| Crystal | Space group | Functional | B_0 [GPa] |
|---|---|---|---|
| Cu3VTe3Se | R3m | r2SCAN+rVV10 | 39 |
| TaTi2AlN4 | P6_3/mmc, #194 | GGA-PBEsol | 300 |
| Cd2Rb2AsI3 | P-4m2, #115 | r2SCAN+rVV10 | 22 |
| Al5As3S3 | I2_12_12_1, #24 | r2SCAN+rVV10 | 55 |